Simulation summary

- Cd$_6$S$_5$Se [P$\bar{4}$m2]: DFT-PBEsol frequency of the lowest Γ-point optical mode (negative values denote imaginary frequencies) 33.66 cm⁻¹
- CsAgO [I4/mmm], +1% biaxial strain in the (001) plane: DFT-PBE frequency of the lowest Γ-point optical mode (negative values denote imaginary frequencies) 36.23 cm⁻¹